{"compound": "amorphous In-Ga-O with In:Ga = 1:2", "system": "H on metal at an O vacancy holding one H (charge -1; with two electrons trapped on metals)", "method": "HSE06 on r²SCAN geometries", "remark": "such values missed their lab check, which had only other elements; a learned potential made the glass; some sites may ionize in a larger cell; some sites aren't minima in HSE06; some sites include a lasting rearrangement of the glass; most sites are probably less stable than at charge +1", "²H NQCC magnitude abs(C_Q), averaged over the 3 sites where it is bonded to 2 In [MHz]": 0.057, "mean ²H abs(C_Q), 7 sites bonded to 1 In and 1 Ga [MHz]": 0.070}
{"compound": "trigonal Ta2C (tantalum carbide)", "space_group": "P-3m1", "system": "Pt in solid solution, chemical potentials bounded by the elemental phases or spontaneous vacancy formation, competing compounds not considered", "method": "r2SCAN", "remark": "not checked against measurements; this route is in doubt", "equilibrium interstitial diffusion activation energy Q in the Ta-rich limit, measured from its lowest-energy site [eV]": 6.72, "equilibrium interstitial diffusion activation energy Q in the C-rich limit, measured from its lowest-energy site [eV]": 7.81}
{"compound": "aminated monoclinic HfO2(001), with 3.8 bridging NH2 and 3.8 bridging OH per nm², after adding 3.8 HF per nm²", "system": "one impact of a neutral 25 eV Ar atom, incident along the normal, on a line that passes 0.12 Å from F 0.3 Å above the top and 1.94 Å from Hf 0.8 Å below the top, slab at 0 K, at the moment of the greatest force on the projectile", "method": "PBEsol on r²SCAN geometries", "remark": "not checked against measurements; one trajectory, not a mean", "potential energy relative to the slab at rest and the projectile at infinity [eV]": 8.70}
{"compound": "Ru", "space_group": "P63/mmc", "system": "periodically ordered alloy containing 1 Sc_Ru per 16 Ru lattice sites, Ru15Sc (P-6m2), uncharged cell, stretched in the [0001] direction with all other strains free to relax", "method": "r2SCAN", "remark": "run without spin, though a magnetic state lies lower at the highest stress", "strain energy at 15% tensile strain [meV atom⁻¹]": 281.7, "strain energy at 17.5% tensile strain [meV atom⁻¹]": 343.9}
{"compound": "OH-terminated amorphous InGaZnO4 (6.9 OH nm⁻²)", "system": "band of the symmetric Mo-O stretch of O bonded to Mo (one mode per cell) at the reacting site after the step O-H* + MoO2Cl2 → O-MoO2Cl* + HCl, 1.2 nm² surface cell", "method": "PBEsol", "remark": "not checked against measurements; one small patch, and a learned potential made the glass; the product may have lower forms", "surface-normal component of the infrared intensity per cell [km/mol]": 29}
{"compound": "the reaction CH3CH2I* → CH3CHI* + H* on Rh(111) precovered with 9.9 CO per nm²", "system": "1.01 nm² cell", "method": "harmonic transition-state theory on RPBE//rev-vdW-DF2", "log10 of the reactive sticking probability at 300 °C, assuming no blocking by the layer": -27.0}
{"compound": "aqueous SiH2(GeH3)-GeH3 + HF reaction (Si–Ge cleavage, SiGe cluster model)", "system": "with 4 extra explicit water molecules and 1 M etchant, via an associative route", "method": "ωB97M-V/SMD//B3LYP-D4", "remark": "this method missed its lab check; a structure keeps a stray imaginary mode; ωB97M-V's barriers for Ge and SiGe are far above those from measured etch rates", "largest free energy barrier at 25 °C measured from the reactants or any preceding minimum [kJ/mol]": 92.5, "log10 of the per-bond transition state theory rate in s⁻¹ at 25 °C in 1 M etchant": -3.4, "base-10 logarithm of the second-order rate constant per bond in L/(mol·s) from the Eyring equation at 25 °C and infinite dilution": -3.4}
{"compound": "cyclo[CH(SiI2)CHCHCHCH]* + * → cyclo[CH(SiI)CHCHCHCH]* + I* on Si-terminated ZrSi2(021), Miller indices referred to axes with c < a < b", "method": "harmonic transition-state theory on optB88-vdW//rev-vdW-DF2", "remark": "the same calculation in rev-vdW-DF2 missed its lab check on barriers; the saddle is mainly another motion than the bond's breaking", "base-10 logarithm of the forward reaction rate constant in s⁻¹ at 200 °C": 11.6, "base-10 logarithm of the forward reaction rate constant in s⁻¹ at 300 °C": 11.8, "base-10 logarithm of the forward reaction rate constant in s⁻¹ at 400 °C": 12.0, "log10 kb (s⁻¹ per site, unit coverages) at 300 °C": 3.9}
{"compound": "solid Re(C10H15)(CO)3 (C10H15 has SMILES CC1=C(C)CC(C)=C(C)[CH-]1)", "system": "molecular crystal, sp. gr. P21/c, Z(primitive) = 4, assumed isotypic with the Mn analogue", "method": "r²SCAN-D4//rev-vdW-DF2", "remark": "the same calculation in rev-vdW-DF2 missed its lab check on differences between like compounds", "magnitude of the static lattice energy (vibrations neglected) [kJ/mol]": 91.7, "heat of sublimation at 298 K [kJ/mol]": 86.9, "D4 dispersion correction to the static sublimation energy [kJ/mol]": 54.7}
{"compound": "amorphous oxide with a metal composition of In:Ga:Zn = 2:1:3", "system": "Zn atom (bonded to 4 O; 3.59 Å from the defect) at interstitial H (charge -1; as H on metal; nearest metals Ga at 1.6 Å, In at 1.9 Å, Zn at 2.7 Å, Zn at 3.0 Å and Ga at 3.2 Å)", "method": "r2SCAN", "remark": "not checked against measurements; a learned potential made the glass; usually not the lowest form at this charge; without the cell's charged background, about 0.2 eV higher per unit of positive charge; with the core hole its sign may differ", "initial-state Zn 1s core-level shift (CLS) from the mean Zn binding energy in the defect-free film [eV]": -0.41, "ΔEB(Zn 1s, initial state) with respect to the same site in the defect-free cell [eV]": -0.40}
{"compound": "[Ga(C8H4O4)(H2O)4]+ in aqueous media", "system": "octahedral, singlet, ligand bound by 2 carboxyl O; ligand, in any protonation state: phthalate", "method": "B3LYP-D4/C-PCM with no outer waters", "O–H bond length for the most positively charged H [Å]": 0.974, "ZPVE [kJ/mol]": 548.9, "coordination number of the Ga center": 6}
{"compound": "amorphous oxide with a metal composition of In:Ga:Zn = 2:1:1", "system": "metal with a share of the trapped electrons at an O vacancy holding one H (charge -1; with two electrons trapped on metals)", "method": "HSE06 on r²SCAN geometries", "remark": "such values missed their lab check, which had only other elements; a learned potential made the glass; most sites may ionize in a larger cell; some sites aren't minima in HSE06; some sites include a lasting rearrangement of the glass; most sites are probably less stable than at charge +1", "average absolute ¹¹⁵In quadrupole coupling constant C_Q over 33 sites occupied by In [MHz]": 279, "¹¹⁵In nuclear quadrupole coupling constant C_Q (absolute value, minimum over 33 indium sites) [MHz]": 170, "maximum magnitude of the ¹¹⁵In quadrupolar coupling constant C_Q over 33 In sites [MHz]": 393, "1σ dispersion in the magnitude of C_Q (e²qQ/h) for ¹¹⁵In over 33 indium sites [MHz]": 65, "average magnitude of C_Q = e²qQ/h for ¹¹⁵In over the 8 sites with In–O coordination number 3 [MHz]": 267, "average magnitude of C_Q = e²qQ/h for ¹¹⁵In over the 14 sites with In–O coordination number 4 [MHz]": 295}